First-principles data

formula & symmetry & method & result \\
\hline
Ti3NbN4 & Pm-3m & r2SCAN with the coupling to phonons & Sommerfeld constant γ from r2SCAN 17.87 mJ/(mol K²) \\
GaAlTe$_{3}$ & Cmc2$_{1}$, No. 36 & r2SCAN & enthalpy of formation -0.43 eV/atom \\
Ba2Ca3Cu4HgO10 & P4/mmm & r2SCAN+U & magnetic moment 0.00 μ_B/atom \\
Mn$_{6}$Ti$_{5}$Ge$_{7}$O$_{30}$ & P$\bar{1}$, No. 2 & r2SCAN+U & lowest optical phonon frequency ω$_{opt}$(Γ) 44 cm^-1 \\